(11-20) Be₃ZnS₂Se₂ surface (space group R3m, no. 160), d_slab = 5.4 Å
functional: WC
ionisation energy: 6.12 eV

C14 HfAl₂ (space group P6₃/mmc, no. 194), scandium replacing hafnium, sublattice concentration 1/12
functional: PBEsol
substitution energy E_sub: -0.02 eV

rock-salt cerium monosulfide
functional: PBEsol
remark: doubtful
near-Fermi-level density of states (DOS, window half-width ≈ 0.2 eV): 2.114 states/eV per atom

WAl5 (space group P6322)
functional: PET-MAD-S 1.6 (machine-learned potential)
formation energy from the elements: -0.18 eV/atom